BN [F-43m], N primary knock-on atom (PKA), primary knock-on atom with 4 bonds to B, initial velocity along [0.75 0.4 1], 54° from head-on with a bonded neighbor, aimed 0.9 Å wide of the N atom 2.4 Å ahead, 184-atom system at 0 K
functional: r²SCAN molecular dynamics
remark: not checked against measurements; from the kinematics of one head-on collision with a free atom
kinematic threshold energy Eth of incident Xe ions for any lasting lattice damage: 89.3 eV
E_min of electrons to transfer Ed (any surviving defect): 170 keV

Si2N2O, Si primary knock-on atom (PKA), sinoite structure, axes c < b < a, bonded to 3 N and 1 O, 200-atom cell at 0 K, recoil about 3° off the reverse of one of its bond directions (away from that neighbour), 68° from pointing at a bonded neighbour, 81° from c, passing 1.6 Å from the N atom 0.7 Å ahead
functional: r²SCAN molecular dynamics
remark: this method missed its lab check in oxides; from the kinematics of one head-on collision with a free atom
kinematic threshold energy Eth of incident Xe ions for any lasting lattice damage: 70.6 eV
E_min of electrons to transfer Ed (any surviving defect): 382 keV